Calculations on Lu4NiGa12 (space group Im-3m) with DFT (r2SCAN) yield a reflectivity at 450 nm of 65 %, a reflectivity at 550 nm of 65 %, a reflectivity at 633 nm of 64 % and a reflectivity at 650 nm of 64 %. With DFT (r2SCAN), we obtain for Ce2PuN2Te2 (space group C2/m) a magnetisation μ0M of 0.41 T and a spin polarization at the Fermi level of 100 %. With DFT (r2SCAN), we obtain for Ir₂W (space group Cmcm) an interband ε2 averaged over 800–2500 nm of 59. With DFT (r2SCAN), we obtain for 121Sb Mössbauer spectroscopy of Ba₅Sb₂O₁₁ (space group C2/c) a Sb isomer shift δ (vs. InSb) of 7.50 mm/s, a quadrupolar coupling constant at the Sb nucleus of -1.78 mm/s, an EFG tensor eigenvalue Vzz for Sb of 4.05 ×10²¹ V/m² and an EFG asymmetry (Sb) of 0.34.